Calculations on Mg substituting for Cu at the Σ5 (310)[001] symmetric tilt grain boundary in θ-CuAl2 (one solute atom per 0.91 nm²) with DFT-r2SCAN (remark: not checked against measurements) yield a min E_seg vs. substitutional solute in bulk CuAl2 (E_seg < 0: segregation favored) of -0.26 eV.

Calculations on S substituting for Cu at the metastable form of the coincidence interface of Al-terminated θ-CuAl2(001) with Ta-terminated WC-type TaN(0001) (substituting for Cu 2.1 Å from the interface plane, one solute atom per 1.08 nm², matched at 3:15 surface cells, rotated by 15°, TaN strained by 0.1% and -3.7%) with DFT-r2SCAN (remark: not checked against measurements; an idealized interface, with no sites tried inside the TaN; the clean interface may be only metastable) yield a segregation energy relative to a substitutional site in bulk CuAl2 (negative = favorable segregation) of -1.19 eV.

With DFT-r2SCAN, we obtain for Al substituting for Cu at the coincidence interface of Al-terminated θ-CuAl2(001) with O-terminated α-quartz SiO2(0001) (antisite occupying an Cu site 2.3 Å from the interface plane, one per 1.08 nm², surface cells matched 3:5, rotated by 15°, SiO2 strained 3.5% and -0.4%) (remark: not checked against measurements; an idealized interface, with no sites tried inside the SiO2; the partner has distorted) a segregation energy relative to a substitutional site in bulk CuAl2 (negative = favorable segregation) of 0.23 eV.